TPSS run on HfZrN2 (space group P-6m2) finished: density of states within about 0.2 eV of the Fermi level = 0.253 states/eV per atom